First-principles data

With r2SCAN, we obtain for Al₇As₄Sb₃ (space group R3, rhombohedral) a formation energy from the elements of -0.45 eV/atom.

With LDA, we obtain for CoCuO₄ (space group I4₁md, tetragonal) (remark: doubtful: it includes the strain energy of another functional's geometry) a formation energy from the elements of -0.89 eV/atom.

Calculations on Ag2CuSiS2Se2 (space group C2) with vdW-DF3-opt2 (remark: doubtful: it includes the strain energy of another functional's geometry) yield a formation energy from the elements of -0.29 eV/atom.

Calculations on Pd₆PbSb (space group P4/mmm, tetragonal) with PBEsol yield a formation energy from the elements of -0.35 eV/atom.